Computed values

1. baddeleyite-type HfO2, Ti-F pair (Ti_Hf–F_O), net charge +1, at the O lattice position having 3 Hf atoms 2.04 to 2.14 Å away: r2SCAN (remark: such values missed their lab check, which had only other elements; the frozen core may make Hf's shifts 10 to 20% too large) Hf 4f binding energy shift relative to defect-free bulk in the initial-state approximation (single atom 2.7 Å from the defect centre) 0.42 eV, Hf 4f binding energy shift relative to defect-free bulk in the initial-state approximation (single atom 3.2 Å from the defect centre) 0.48 eV, Hf 4f binding energy shift relative to defect-free bulk in the initial-state approximation (single atom 4.3 Å from the defect centre) 0.08 eV